Calculated properties

According to r2SCAN, titanium monoarsenide (TiAs) (P6₃/mmc) (non-spin-polarized) has a compression modulus of 127 GPa.
At the r2SCAN+rVV10 level, Bi₅SnMn₂La (P3m1) shows a maximum on-site magnetic moment of 4.27 μ_B and an unsigned degree of spin polarisation at EF of 12 %.
At the HSE06 level, KAuO2 (P21/c) shows a theoretical band gap of 2.51 eV.
According to r2SCAN+U, Nb₂TiO₄ (P1) has a volume per atom of 13.0 A^3/atom.
At the r2SCAN+U level, TiCr₂O₆ (P4₂/mnm) shows a ρ_calc of 4.66 g cm⁻³, an energy above the convex hull of competing phases of 51 meV/atom and a total DOS at the Fermi energy of 0.19 per eV per atom.
According to r2SCAN, MnTi₁₁O₄ (P6₃/mmc) has a ρ_calc of 5.04 g cm⁻³, an energy above the convex hull of competing phases of 103 meV/atom, a cohesive energy (E_coh) of 5.55 eV/atom and a total DOS at the Fermi energy of 0.56 per eV per atom.
At the r2SCAN level, Al₄Ru₅Fe (P4/mmm) shows a ρ_calc of 8.42 g cm⁻³, an energy above the convex hull of competing phases of 25 meV/atom, a cohesive energy (E_coh) of 5.62 eV/atom and a total DOS at the Fermi energy of 0.77 per eV per atom.
At the r2SCAN+rVV10 level, Zr₃Se₅ (P3m1) shows a ρ_calc of 5.78 g cm⁻³, an energy above the convex hull of competing phases of -2 meV/atom, a cohesive energy (E_coh) of 5.52 eV/atom and a total DOS at the Fermi energy of 0.41 per eV per atom.
At the r2SCAN level, TcMgO₃ (R3̄) shows a compression modulus of 166 GPa.
At the r2SCAN+U level, ReCrNa₂O₆ (P2₁/c) shows a shear modulus μ of 97 GPa and a Young's modulus (Y) of 237 GPa.
At the r2SCAN+U+rVV10 level, chromous orthosilicate (Cr₂SiO₄) (Fddd) shows a magnetization M of 0.00 Bohr magnetons per atom.
According to r2SCAN, MgAu (Pnma) has a compression modulus of 92 GPa.